Computed values

Task: estimate the r2SCAN+SOC result for electrons as charge carriers in monoclinic MgCd2O3 (Cc).
Answer: Seebeck coefficient at 900 K (doping 1e+18 per cm³) -442 μV/K, Seebeck coefficient at 900 K (doping 1e+19 per cm³) -256 μV/K and Seebeck coefficient at 900 K (doping 1e+20 per cm³) -101 μV/K

Q: What does DFT-r2SCAN give for monoclinic CaMo2O7 (P2_1)?
A: The elastic constant (C44) is 5.2 GPa, the elastic constant (C55) is 10.1 GPa, the elastic constant (C66) is 12.3 GPa, the elastic constant (C15) is 8.3 GPa, the elastic constant (C25) is 5.0 GPa and the elastic constant (C35) is -3.8 GPa.